We ran ωB97X-D3(BJ) on gaseous Fe(C2Me2)(CO)3⁺ (quartet, cation of: (2-butyne)tricarbonyliron) (remark: a ground state's spin is unsure) and found that its lowest Hirshfeld spin population on one carbonyl ligand is 0.03 and its highest Hirshfeld spin population on one carbonyl ligand is 0.07.
We ran ωB97X-D3(BJ) on gaseous Ru(cod)(CO)2⁻ (doublet, anion of: dicarbonyl(1,5-cyclooctadiene)ruthenium) and found that its lowest Hirshfeld spin population on one carbonyl ligand is 0.16 and its highest Hirshfeld spin population on one carbonyl ligand is 0.28.
We ran ωB97X-D3(BJ) on gaseous Ru(C2Me2)(CO)4⁺ (doublet, cation of: (2-butyne)tetracarbonylruthenium) and found that its lowest Hirshfeld spin population on one carbonyl ligand is 0.06 and its highest Hirshfeld spin population on one carbonyl ligand is 0.08.